{"compound": "regular silicon–oxygen bond near the interface of SiO2 on Si0.75Ge0.25(001) strained to silicon", "system": "0.8 Å into the amorphous SiO2 from interface 1, total charge 0, reaction: among the atoms of Si-O + HCl, a step that breaks Cl-H and forms Si-Cl and O-H", "method": "r2SCAN+rVV10", "remark": "one path at one site in one model; not checked against measurements", "reaction energy (final less initial state) [eV]": 1.22}
{"compound": "otherwise clean InSb(110) surface", "system": "reaction PH3(g) + CH3* → PH2* + CH4(g) (exchange with a surface group; the molecule's H atom bonds to the surface group's C atom, and the rest of the molecule stays on the surface) at a surface In atom, neighbouring Sb atom carrying H, lateral cell area 1.80 nm²", "method": "RPBE//r2SCAN+rVV10", "remark": "not checked against measurements", "activation barrier (from the adsorbed state) [eV]": 1.18, "transition-state energy (relative to the separated reactants) [eV]": 1.05, "reverse barrier (from the adsorbed products) [eV]": 1.57}
{"compound": "amorphous In-Ga oxide (In:Ga = 1:5)", "system": "Ga atom (bonded to 5 O; 3.71 Å from the defect) at interstitial H (charge -1; as a hydroxyl; nearest metals Ga at 2.3 Å, Ga at 2.5 Å, Ga at 2.6 Å, Ga at 2.7 Å and Ga at 2.7 Å)", "method": "LAK on r2SCAN geometries", "remark": "such values missed their lab check; a learned potential made the glass; metals trap two of the electrons, and in HSE06 such forms are almost never as stable as charge +1; includes a lasting rearrangement of the glass", "quadrupole coupling C_Q of ⁷¹Ga [MHz]": 9.5}
{"compound": "second intermediate in the aqueous cleavage of the Si-N bond of Si(NH2)3-N(SiH3)2 (a cluster model of silicon nitride) by HF2⁻ with NH4⁺", "system": "3 further explicit waters, etchant at 1 mol/L, its parts already together, associative path; at this point: adduct", "method": "B3LYP-D4/C-PCM", "angle between the new bond and the bond to the leaving group [degrees]": 111}